Simulation summary

| Formula | Symmetry | Theory | Formation energy from the elements [eV/atom] |
|---|---|---|---|
| In2TeS | R-3m | DFT-LDA | -0.44 |
| MgZn2SeTe2 | Cm, #8 | MACE-MPA-0 (machine-learned potential) | -0.69 |